Computed values

r2SCAN predicts that HfTi₃CrN₄ [Cm] has a mean atomic volume of 11 Å^3/atom.
AM05 predicts that a strontium atom occupying a barium lattice site (10-fold site) in Ba₂V₃O₉ [P2₁] (1-in-4 replacement) (remark: doubtful: it includes the strain energy of another functional's geometry) has a ΔE_sub of 0.2 eV.